Calculations on ordered NaSe$_{0.5}$S$_{0.5}$ in No. 186 with SevenNet-0 (machine-learned potential) yield an atomic volume of 24.4 Å^3/atom.